Calculated properties

Ni8Sn (I4/mmm) (-3% isotropic strain within the (001) plane) was studied in PBEsol, where its net magnetic moment equals 0.2 μB/atom.
Within r²SCAN, V2Mn3Al (Cmmm) (uniaxial strain ε = +1.6% along [100]) (remark: doubtful) is found to have a net magnetic moment of 0.7 μB/atom.
Within PBEsol+SOC, Co2ZnSn (Fm-3m) is found to have a net magnetic moment of 0.1 μB/atom.
Within PBEsol, MnRuNiAl (F-43m) (uniaxial strain ε = +2.25% along [001]) is found to have a net magnetic moment of 1.0 μB/atom.
Within AM05, Rh6CuNiAl4 (I4/mmm) is found to have a net magnetic moment of 0.1 μB/atom.
Within r²SCANh, EuOH (R-3m) (-1.5% biaxial strain in the (0001) plane) is found to have a net magnetic moment of 2.0 μB/atom.
Ni3Ag (Pm-3m) was studied in PBEsol, where its net magnetic moment equals 0.4 μB/atom.
InCdVBr6 (P312) (at the lattice parameters of InMnVBr6) was studied in optB86b-vdW, where its net magnetic moment equals 0.2 μB/atom.
NiAuAg2 (R3m) was studied in HSE06, where its net magnetic moment equals 0.2 μB/atom.
paramontroseite VO2 (Pnma) (-1% biaxial strain in the (001) plane) was studied in HISS, where its net magnetic moment equals 0.3 μB/atom.
La2NiCuC (P4/mmm) (at the lattice parameters of La2NiZnC) was studied in PBEsol, where its net magnetic moment equals 0.0 μB/atom.
Within r²SCAN, PrCu2B2 (Fmmm) is found to have a net magnetic moment of 0.4 μB/atom.